OH-terminated amorphous SiO2 (4.1 OH nm⁻²), reaction C10H23OSi* + H* → C10H24OSi at a full inhibitor layer of (dimethylamino)dimethyl(octyl)silane (bound by SiMe2(nOct)(NMe2) + H* → SiC10H23* + C2H7N; 2.8 per nm²), surface cell area 1.45 nm²
functional: ωB97M-V//r2SCAN+rVV10
remark: r2SCAN+rVV10 missed its lab check on layers' densities and losses; one patch of a glass that a learned potential made; the slab has a lower form
heat of reaction at the DFT energy level (ΔE), to adsorbed products: 1.77 eV
energy change of reaction, with the gaseous product released from the surface: 3.08 eV
desorption energy of the gaseous by-product: 1.31 eV